formula  space group  case  method  remark  result  measured
GaAl2BP4  Pm  -  GFN1-xTB (tight binding)  -  atomic volume 19.2 Å^3/atom  -
AuAlAsI  R3m  -0.8% biaxial strain in the (0001) plane  DFT-PBE  -  ΔE vs. the undeformed cell 0.963 meV/atom; average in-plane normal stress (+ tensile, − compressive) -0.672 GPa  -
Hf8C3N3  C2/m  -1% biaxial strain in the (001) plane  DFT-r2SCAN  -  cell length a 10.16 angstrom; lattice parameter b 4.514 angstrom; lattice parameter c 9.157 angstrom; ρ_calc 13.25 g/cm3; average nearest-neighbor distance 2.226 angstrom; shortest center-to-vertex distance in the Hf coordination polyhedron 2.176 angstrom  -
HfSSe  P3m1  -  PET-OMAD-S+D3(BJ) (machine-learned potential)  -  isotropic shear modulus μ (Hill approximation) 32.42 GPa; modulus of elasticity (Hill average) 78.32 GPa; elastic stiffness constant C11 126.1 GPa; elastic stiffness constant C12 25.44 GPa; elastic stiffness constant C13 16.12 GPa; elastic stiffness constant C33 60.93 GPa  -
fcc metallic rhodium  -  -  DFT-PBE  -  ρ_calc 12.16 g/cm3; average nearest-neighbor distance 2.709 angstrom; cell length a 3.830 angstrom; mean Rh-site bond distance (CN = 12) 2.709 angstrom  density 12.44 g/cm³ (298 K), a = 3.804 Å (fcc)
Na3Cl2Br  P-6m2  +1.5% biaxial strain in the (0001) plane  DFT-PBEsol  -  atomic volume 24.2 Å^3/atom  -
MgGeNSb  P3m1  -  MACE-MPA-0 (machine-learned potential)  without LO-TO splitting  highest optical phonon frequency at Γ 622 cm-1  -
NaLuS2  R-3m  +3.6% shear strain between [1-100] and [11-20]  PET-OMat-S (machine-learned potential)  -  ΔE vs. the undeformed cell 3.596 meV/atom; shear stress τ 1.485 GPa  -
Ca2AsCl  P3m1  +3% biaxial strain in the (0001) plane  HSE06@PBE  -  computed Eg^dir 2.513 eV  -
LaScAl2O6  P-3m1  -  revTPSS  -  E_form -3.12 eV per atom  -
Sn2Si3Ge5  Cm  -  PET-OMAD-S (machine-learned potential)  -  E_form 0.06 eV per atom  -
CdHg2Se3  P3m1  -  DFT-HSE06  -  computed Eg^dir 0.323 eV  -